{"formula": "rhombohedral TlPb₆MnFeSi₆O₂₁", "sg": "R-3, no. 148", "xc": "r²SCAN", "bulk modulus [GPa]": 51}
{"formula": "hexagonal Ir₃Sn₂Bi", "sg": "P-62m, no. 189", "xc": "r²SCAN", "bulk modulus [GPa]": 166}
{"formula": "CuRhO2", "sg": "P63/mmc", "xc": "r²SCAN+U", "bulk modulus [GPa]": 180}
{"formula": "rhombohedral As₂Te₂S", "sg": "R-3m, no. 166", "xc": "r²SCAN+D4", "bulk modulus [GPa]": 35}
{"formula": "orthorhombic CsAuSiP₂", "sg": "Cmme, no. 67", "xc": "r²SCAN", "bulk modulus [GPa]": 28}
{"formula": "cubic cobalt rhodite (CoRh₂O₄)", "sg": "Fd-3m, no. 227", "xc": "r²SCAN+U", "bulk modulus [GPa]": 201}
{"formula": "BeAlAsTe", "sg": "Pmn21", "xc": "r²SCAN", "bulk modulus [GPa]": 66}
{"formula": "tetragonal Al₂SiO₄F₂", "sg": "P4₂/mnm, no. 136", "xc": "r²SCAN", "bulk modulus [GPa]": 226, "lab value": "Al2SiO4F2 (topaz, Pnma): bulk modulus = 170.1 GPa (single crystal, 293 K, Reuss value from single-crystal elastic constants)"}
{"formula": "orthorhombic NaAlSi₅", "sg": "Cmc2₁, no. 36", "xc": "r²SCAN+rVV10", "bulk modulus [GPa]": 75}
{"formula": "LiBa3Nb2O5(BO3)2F", "sg": "Amm2", "xc": "GGA-PBEsol", "bulk modulus [GPa]": 106}
{"formula": "orthorhombic BiScTeO₆", "sg": "P2₁2₁2₁, no. 19", "xc": "GGA-PBEsol", "bulk modulus [GPa]": 127}
{"formula": "Ca4Sc2O5", "sg": "P-3m1", "xc": "r²SCAN", "bulk modulus [GPa]": 91}